DFT results

DFT-r2SCAN run on cubic cobalt disilicide (Fm-3m), fluorite-type structure, in shear on (111) along [11-2], other stresses relaxed finished: Cauchy shear stress at 1.4% shear strain = 0.89 GPa, Cauchy shear stress at 3.5% shear strain = 2.35 GPa, Cauchy shear stress at 7% shear strain = 5.08 GPa, Cauchy shear stress at 10.5% shear strain = 8.13 GPa, Cauchy shear stress at 14% shear strain = 11.3 GPa, Cauchy shear stress at 17.5% shear strain = 14.6 GPa
optB88-vdW on rev-vdW-DF2 geometries run on pristine Ru(0001), ordered monolayer of the thiol C18H38S (R-SH → RS* + ½ H2, R = octadecyl), 3.97 molecules per nm², 1 per cell (remark: not checked against measurements; noisy by about 0.05 eV) finished: work function of the surface without the monolayer = 5.32 eV
LAK ΔSCF on r²SCAN geometries run on amorphous phase of In-Ga-Zn-O with 5:1:6 cation stoichiometry, Zn atom (with a share of the trapped electrons; neighbours O at 1.97, 1.98 and 2.06 Å; nearest metal In at 2.60 Å; 1.74 Å from the defect) at an O vacancy (charge 0; the missing O was bonded to 1 In and 2 Zn; nearest metals In at 1.3 Å, Zn at 1.7 Å, Zn at 2.7 Å, Zn at 2.8 Å and Zn at 3.2 Å) (remark: not checked against measurements; a learned potential made the glass; includes a lasting rearrangement of the glass) finished: EB(Zn 2p) − ⟨EB(Zn 2p, defect-free film)⟩ = 0.11 eV
r²SCAN+rVV10 run on non-crystalline Si4O5N2, one Xe atom, at one cell's bottleneck, in a ring of 8 Si, 1 N and 7 O atoms, centred 1.84 Å from the nearest atom of the undisturbed glass, closest contact Xe to O 2.61 Å (remark: a learned potential made the glass) finished: hop length d over the migration barrier = 6.4 Å, max. net displacement of a matrix atom in the diffusion jump = 0.5 Å, energy barrier for that single jump from its higher-energy side at coarser settings = 1.46 eV, energy barrier for that single jump from its lower-energy side at coarser settings = 3.33 eV
r²SCAN+rVV10 on rescaled r²SCAN geometries run on orthorhombic molybdenum mononitride (Pnma), V_N–C complex (remark: not checked against measurements) finished: log10 of the vacancy concentration per host atom required to trap 50% of the C at 100 °C = -61.9, log10 of the vacancy concentration per host atom required to trap 50% of the C at 400 °C = -34.2, log10 of the vacancy concentration per host atom required to trap 50% of the C at 800 °C = -21.3
BEEF-vdW on rev-vdW-DF2 geometries run on uncoated RuO2(110) substrate, ordered monolayer of C6H6O (R-OH → RO* + H*, R = phenyl, H* on a surface anion), 2.55 molecules per nm², 1 per cell (remark: not checked against measurements; r2SCAN+rVV10's magnetism here may be an artefact) finished: work function of the surface without the monolayer = 5.78 eV
DFT-HSE06 run on Ga vacancy-H complex in the near-interface region of coherent Al0.25Ga0.75N on (0001) GaN, 4.2 Å into the Al0.25Ga0.75N from interface 1, the Ga face, (0001), of GaN against Al0.25Ga0.75N (remark: one site in one model; a broken-symmetry spin state) finished: net spin magnetic moment in charge state +1 = 1 μ_B, nearest-neighbour distance of the H atom (H–N), q = +1 = 1.020 Å, net atomic charge on the H atom from IAO population analysis, charge state +1 = 0.29 e, largest atomic Hirshfeld spin population, on N, charge state +1 = 0.75 μ_B
rev-vdW-DF2 run on Ni(CH3N(CH3)CH2CHN(CH3)CH3)* on Al-terminated NiAl(100) (remark: this method missed its lab check) finished: formation energy referenced to solid Ni and gas-phase CH4, NH3 and H2 = 3.62 eV
r²SCAN ΔSCF on HSE06 geometries run on Si4O5N2/Si(001) stack, Si atom (bonded to 1 H at 1.53 Å, 1 O at 1.64 Å and 2 Si at 2.35 to 2.38 Å; 2.2 Å from the defect's centre; 1.0 Å into the Si from the interface) at a regular Si-Si bond with added F (charge 0; spin moment 1 μB; 0.9 Å into the Si from the interface) in a stack (remark: atoms' shifts narrowly missed their lab check; one small model of the interface; the mean of any spin-split line; a bond of the stack has broken; the frozen core made Si's shifts 12% too large in test molecules) finished: Si 2p XPS chemical shift from the mean binding energy inside the defect-free silicon = 1.08 eV
PBEsol on r²SCAN geometries run on F/H-terminated GaN(10-10) surface, with one F atop every topmost Ga and one H atop every topmost N, recoil ejection of H from the surface, kick along the outward normal to the H atom, which has 1 H-N bond to the surface and lies 0.65 Å below the highest atom, 0.99 nm² cell at 0 K (remark: not checked against measurements) finished: ΔE for removal of neutral H to infinity (all atoms frozen) = 5.35 eV
PBE0-D3(BJ)/SMD//B3LYP-D4 run on the aqueous cleavage of the Sc-O bond of Sc(OH)2(H2O)-OSi(OH)3 (a cluster model of a silicate of Sc) by H3PO4, 3 further explicit waters, etchant at 1 mol/L, an alternative to the lowest path found, a path on which the metal first binds the new group (remark: this method missed its lab check; the metal has fewer neighbors than in many solids, so may react far more easily than its film; the metal may hold too few waters; ωB97M-V's barriers on metals are below measured ones; forms with a further bridge, which can be much lower, were left out) finished: maximum Gibbs energy rise from the reactants or any minimum to a later transition state at 25 °C = 64.5 kJ mol⁻¹
ωB97M-V/SMD//B3LYP-D4 run on second transition state in the aqueous cleavage of the Si-O bond of Si(OH)2F-OH by H3PO4 with H3O⁺, 3 further explicit waters, etchant at 1 mol/L, its parts already together, associative path; at this point: H transfer finished: WBI(Si–O_leaving) = 0.72, q_IAO(central Si) = 1.95 e, leaving O atom charge (IAO) = -0.87 e
DFT-r2SCAN run on amorphous In-Ga-Zn oxide (In:Ga:Zn = 2:3:1), O atom (bonded to 1 In and 2 Ga; 3.39 Å from the defect) at an O vacancy holding one H (charge -1; as H on metal; the missing O was bonded to 1 In and 2 Ga; nearest metals Ga at 1.7 Å, In at 1.8 Å, Ga at 2.1 Å, Ga at 3.0 Å and Ga at 3.5 Å) (remark: not checked against measurements; a learned potential made the glass; the structure isn't a minimum in HSE06; metals trap two of the electrons, and in HSE06 such forms are almost never as stable as charge +1; includes a lasting rearrangement of the glass; without the cell's charged background, about 0.2 eV higher per unit of positive charge; with the core hole its sign may differ) finished: initial-state O 1s core-level shift (CLS) from the mean O binding energy in the defect-free film = 0.26 eV, initial-state chemical shift of the O 1s XPS binding energy from the same atom's defect-free value = -0.07 eV
LAK on r²SCAN geometries run on amorphous In-Ga oxide (In:Ga = 3:1), O atom (bonded to 3 In and 1 Ga; 3.09 Å from the defect) at an O vacancy (charge 0; the missing O was bonded to 2 In and 1 Ga; nearest metals In at 1.6 Å, Ga at 1.6 Å, In at 2.3 Å, In at 3.2 Å and Ga at 3.5 Å) (remark: such values missed their lab check; a learned potential made the glass; the sign means little, as η is near 1) finished: nuclear quadrupole coupling constant C_Q of ¹⁷O = -1.35 MHz
DFT-r2SCAN run on Co on the Al site at the CSL interface between Al-terminated θ-CuAl2(001) and O-terminated α-quartz SiO2(0001), substituting for Al 1.7 Å from the interface plane, one solute atom per 1.08 nm², matched at 3:5 surface cells, rotated by 15°, SiO2 strained by 3.5% and -0.4% (remark: not checked against measurements; an idealized interface, with no sites tried inside the SiO2; the partner has distorted; may depend strongly on the coverage; the solute relaxes over 1 Å off that site) finished: impurity segregation energy with respect to a substitutional lattice site in bulk CuAl2 (negative if bound) = -0.61 eV
harmonic transition-state theory on optB88-vdW//rev-vdW-DF2 run on IrCl* dissociation to Ir* and Cl* on Ir(111) at a preadsorbed N coverage of 3.9 nm⁻², 1.03 nm² cell (remark: the same calculation in rev-vdW-DF2 missed its lab check on clean surfaces' barriers) finished: log10 k_fwd (s⁻¹) at 200 °C = -1.8, log10 k_fwd (s⁻¹) at 300 °C = 0.7, log10 k_fwd (s⁻¹) at 400 °C = 2.5, log10 kb (s⁻¹ per site, unit coverages) at 300 °C = 9.9
DFT-r2SCAN run on SnS-type SnSiSSe monolayer with Si and S on top and Sn and Se on the bottom, in a form with the polar displacement along the diagonal, on its own relaxed lattice (remark: not checked against measurements; the gap closes away from the polar form, so it's sensitive to the k-mesh) finished: E_tot w.r.t. the polar form = 182.47 meV per 4-atom cell
DFT-r2SCAN run on amorphous GaZnO_x (Ga/Zn = 2/1), O atom (bonded to 2 Ga and 1 Zn; 3.51 Å from the defect) at interstitial H (charge +1; as a hydroxyl; nearest metals Ga at 2.4 Å, Zn at 2.5 Å, Zn at 2.6 Å, Ga at 2.8 Å and Ga at 3.1 Å) (remark: not checked against measurements; a learned potential made the glass; without the cell's charged background, about 0.2 eV higher per unit of positive charge; with the core hole its sign may differ) finished: initial-state O 1s core-level shift (CLS) from the mean O binding energy in the defect-free film = 0.50 eV, initial-state chemical shift of the O 1s XPS binding energy from the same atom's defect-free value = 0.23 eV
DFT-r2SCAN run on amorphous In-Ga oxide (In:Ga = 1:2), Ga atom (bonded to 5 O; to 4 O without the defect; 3.45 Å from the defect) at an O vacancy holding two H (charge +2; as one H on metal and a hydroxyl; the missing O was bonded to 2 In and 1 Ga; nearest metals Ga at 1.9 Å, In at 2.3 Å, In at 2.4 Å, In at 3.4 Å and Ga at 3.5 Å) (remark: such values missed their lab check; a learned potential made the glass; includes a lasting rearrangement of the glass) finished: ⁷¹Ga NMR quadrupolar coupling parameter C_Q = -12.1 MHz, η (EFG) = 0.70
r²SCAN ΔSCF on r²SCAN+rVV10 geometries run on low-cristobalite SiO2 (101) facet terminated by single silanols at 4.9/nm², O atom (in CH3AlClO3; bonded to O and C; accepting an H bond from O) of the adsorbed product of the step O-AlMeCl* + O3 → O-AlCl(CH2-OOOH)* (earlier: AlMe2Cl monomer binds at O-H and loses Me as CH4), coverage 0.61 per nm² (remark: its lab check passed, but had no case like this; the product may have lower forms) finished: O 1s core ionization energy (relative to the vacuum level of the surface with no adsorbate, calibrated using one experimental peak) = 539.90 eV, O 1s binding energy shift relative to the substrate peak = 1.92 eV, ΔBE_initial(O 1s) vs. substrate peak = 2.26 eV, final-state relaxation term in BE(O 1s) − BE(substrate O 1s) = -0.34 eV
DFT-r2SCAN run on wurtzite AlN (P63mc), As on N's site, net spin 1 μB at charge +3 and 2 μB at charge +2 (remark: the spin is unsure; a lower electronic state was found; one charge would lose its carrier to a band; such energies were too low in their lab check) finished: vertical emission energy for radiative electron capture at charge state +3 = 2.62 eV, vertical absorption energy for exciting a valence band electron to the defect at charge +3 = 2.29 eV
DFT-r2SCAN run on 2H-tungsten disulfide (P63/mmc), complex of a molybdenum-on-tungsten substitution and interstitial hydrogen, 2H polytype, at the measured lattice, charge +1 finished: Bader partial charge q on one tungsten atom lying 0.9 Å from the defect center = 1.44 e, avg. Bader charge (4 S sites, 2.2 Å from defect center) = -0.64 e, avg. Bader charge (4 S sites, 3.2 Å from defect center) = -0.64 e, Bader partial charge q on one tungsten atom lying 3.3 Å from the defect center = 1.44 e, Bader partial charge q on one tungsten atom lying 4.0 Å from the defect center = 1.44 e, avg. Bader charge (3 S sites, 4.5 Å from defect center) = -0.65 e
ωB97M-V/SMD//B3LYP-D4 run on aqueous cleavage of the Si-O bond of Si(CH3)2-O in the ring Si(CH3)2O(SiH2O)3 (a cluster model of a low-k organosilicate) by water (helped by H3PO4), 3 further explicit waters, etchant at 1 mol/L, direct path with no adduct (remark: this method missed its lab check; the change with temperature is unreliable) finished: maximum Gibbs energy rise from the reactants or any minimum to a later transition state at 80 °C = 115.3 kJ mol⁻¹, log10(k_Eyring/s⁻¹) per bond at 80 °C with 1 mol/L etchant = -4.2, maximum Gibbs energy rise from the reactants or any minimum to a later transition state at 160 °C = 131.2 kJ mol⁻¹, log10(k_Eyring/s⁻¹) per bond at 160 °C with 1 mol/L etchant = -2.9
rev-vdW-DF2//r²SCAN+rVV10 run on otherwise H-covered diamond(110), reaction PH2* → PH* + H* (decomposition of an adsorbed fragment; the group's H moves to a surface C atom that is bonded to its site) at two bonded surface atoms (C-PH2 and bare C), 1.07 nm² cell (remark: r2SCAN+rVV10 missed its lab check on barriers) finished: activation energy Ea = 0.61 eV, activation barrier for the reverse reaction = 1.31 eV